First-principles data

Task: estimate the HSE06 result for the (311̄) facet of ordered Hg₀.₅Cd₀.₅O in C2/m (O-terminated, with HgCd beneath, from the bulk band edges).
Answer: VBM depth below vacuum 6.03 eV

Task: estimate the HSE06 result for the (100) facet of Ga₂Ca₃P₄ in C2/c (Ga-terminated, with P beneath, from the bulk band edges).
Answer: VBM depth below vacuum 4.40 eV

Q: What does r²SCAN+rVV10 give for the (110) facet of AlAg₂AsSe₄ in I4̄ (Se-terminated, with AgAs beneath, from the bulk band edges)?
A: The VBM depth below vacuum is 5.40 eV.

Task: estimate the HSE06 result for the (100) facet of FeBa₂O₃F in P4/nmm (FeBa2O3F-terminated, with FeBa2O3F beneath, from the bulk band edges).
Answer: VBM depth below vacuum 4.50 eV